Simulation summary

Within r²SCAN, Co2Ni4Ge3 in P63/mcm is found to have a ΔE_f of -0.17 eV/atom.
TiCoGa4Ge in P4/mmm, tetragonal was studied in BEEF-vdW, where its ΔE_f equals -0.20 eV/atom.
Ba2ZnBi2 in Ibam was studied in r2SCAN+rVV10, where its ΔE_f equals -0.94 eV/atom.
ReRh2Ir2 in P3m1, trigonal was studied in r²SCAN, where its ΔE_f equals -0.09 eV/atom.
Experiment gives SrO2 (I4/mmm) a formation enthalpy of -153.6 kcal/mol (298 K). Within r2SCAN+rVV10, SrO2 in I4/mmm, tetragonal is found to have a ΔE_f of -2.16 eV/atom.
Within r²SCAN, RbCoO2 in I-42d is found to have a ΔE_f of -1.43 eV/atom.
Experimentally, GeS (Pnma) has a formation enthalpy of -69 kJ/mol (298 K). Within r2SCAN+D4, GeS in P1, triclinic is found to have a ΔE_f of -0.27 eV/atom.
Within r2SCAN+rVV10, Zn2OF2 in P-3m1, trigonal is found to have a ΔE_f of -2.14 eV/atom.
Within HSE, K2Ca(CN2)2 in P-4, tetragonal is found to have a ΔE_f of -0.52 eV/atom.
TiBH in R-3m was studied in r²SCAN, where its ΔE_f equals -0.82 eV/atom.
ZrPS in P4/nmm, tetragonal was studied in r2SCAN+rVV10, where its ΔE_f equals -1.45 eV/atom.
Zn(H2PO2)2 in Pmma, orthorhombic was studied in r2SCAN+rVV10, where its ΔE_f equals -1.23 eV/atom.